AgSnBi (#216)
functional: TM
density of states N(E) averaged over approximately E$_{F}$ ± 0.4 eV: 0.395 states/eV per atom

Ir$_{2}$PtNiAl$_{4}$ (#99)
functional: r2SCAN
length of lattice vector a: 2.949 Å
unit cell dimension c: 12.20 Å
density: 11.68 g/cm³
mean distance to the closest neighbouring atom: 2.561 Å
min. internuclear distance: 2.494 Å

YCo$_{2}$Si$_{2}$ (#139), $\mathrm{Fe_{Co}}$ defect, 10% Fe substitution
functional: HISS
density of states N(E) averaged over approximately E$_{F}$ ± 0.4 eV: 0.217 states/eV per atom

ZrZn3 (P63/mmc), neutral Zr vacancy, 24-atom cell
functional: HSE06
density of states N(E) averaged over approximately E$_{F}$ ± 0.4 eV: 0.344 states/eV per atom

Au$_{2}$In$_{3}$Sb (#115), $\mathrm{Ga_{Au}}$ defect, site fraction 1/8
functional: r2SCAN
density of states N(E) averaged over approximately E$_{F}$ ± 0.4 eV: 0.354 states/eV per atom

Y3Ge2 (P4/mbm), (101) surface, 3.7 Å film
functional: r2SCAN
surface energy per unit area: 1.44 J/m^2

Zr4TiSn3O16 (Pmm2)
functional: MACE-MPA-0 (machine-learned potential)
volume: 12.8 Å^3/atom

Ti$_{4}$NbCN$_{4}$ (#160), neutral $\mathrm{V_{N}}$ defect (site 2 of 4), 40 atoms/cell
functional: HSE06
density of states N(E) averaged over approximately E$_{F}$ ± 0.4 eV: 0.308 states/eV per atom

MgAs$_{2}$P$_{2}$ (#14)
functional: SCAN+rVV10
remark: doubtful: it includes the strain energy of another functional's geometry
formation energy: -0.30 eV per atom

BeY3CrS7 (P63)
functional: r2SCAN
remark: not the ground state
maximum local spin moment: 2.839 μB

Cs$_{2}$PbCrCl$_{6}$ (#87), $\mathrm{Bi_{Pb}}$ defect, site fraction 1/4
functional: r2SCAN
density of states N(E) averaged over approximately E$_{F}$ ± 0.4 eV: 0.169 states/eV per atom
spin polarization near the Fermi level: 99.99 %
net spin magnetisation per cell: 17 μB
maximum local spin moment: 3.811 μB

In$_{2}$AlAsSb$_{2}$ (#156)
functional: r2SCAN
length of lattice vector a: 4.437 Å
unit cell dimension c: 21.78 Å

TaMo$_{7}$N$_{8}$ (#8), neutral $\mathrm{V_{Mo}}$ defect (site 4 of 5), 32 atoms per supercell, pure elements as reference
functional: r2SCAN
remark: doubtful: it includes the strain energy of another functional's geometry
formation enthalpy: 0.93 eV

HgZn$_{4}$S$_{2}$Te$_{3}$ (#8), neutral $\mathrm{V_{S}}$ defect (next to 4 Zn), 30 atoms/cell
functional: AM05
theoretical largest energy gap near the Fermi level: 0.993 eV
theoretical HOMO-LUMO energy gap ΔE$_{HL}$: 0.993 eV

SrCuIn3 (I4mm), (100) surface, 6.7 Å film
functional: MACE-MPA-0 (machine-learned potential)
surface energy per unit area: 0.60 J/m^2

cubic Laves phase YbNi$_{2}$, neutral $\mathrm{V_{Yb}}$ defect, 24 atoms/cell
functional: PBEsol
remark: doubtful
maximum displacement of a host atom from its unrelaxed position: 0.402 Å

Ti$_{3}$GaC (#166), $\mathrm{Pb_{Ga}}$ defect, site fraction 1/7
functional: r2SCAN
substitution energy E$_{sub}$: 0.86 eV

Ag$_{2}$BrCl$_{3}$ (#6)
functional: LDA
volume: 22.9 Å^3/atom

LiInPb$_{2}$O$_{6}$ (#146), $\mathrm{Hg_{In}}$ defect, site fraction 1/4
functional: r2SCAN
length of lattice vector a: 5.531 Å
unit cell dimension c: 14.61 Å
mean distance between the dopant and its 6 nearest neighbours: 2.292 Å
change in cell volume per atom: 0.711 %

Nb7Ir6 (R-3m), (10-11) surface, 8.9 Å film
functional: r2SCAN
work function φ: 4.44 eV

SnGe$_{5}$S$_{3}$Te$_{3}$ (#1)
functional: r2SCAN
theoretical largest energy gap near the Fermi level: 0.484 eV
theoretical HOMO-LUMO energy gap ΔE$_{HL}$: 0.484 eV

Mo$_{3}$Cr$_{4}$(110) surface (#139), t$_{film}$ = 6.3 Å
functional: HISS
density of states N(E) averaged over approximately E$_{F}$ ± 0.2 eV: 0.564 states/eV per atom

In3Ga4P5As2 (Cm), neutral F interstitial, 42-atom cell, from the pure elements
functional: HSE06
remark: doubtful: it includes the strain energy of another functional's geometry
formation enthalpy: -1.05 eV

Zn$_{2}$Ge$_{2}$P$_{3}$Sb (#5)
functional: r2SCAN
remark: doubtful
average electron effective mass: 0.13 mₑ